DFT results

HSE06 hybrid DFT predicts that In2O3 in Pbcn has a computed smallest direct gap of 2.502 eV. As measured, In2O3 (Ia-3) has a band gap of 2.7 eV. rVV10 gives Lu2S2BrI in Pmm2 a computed smallest direct gap of 2.401 eV.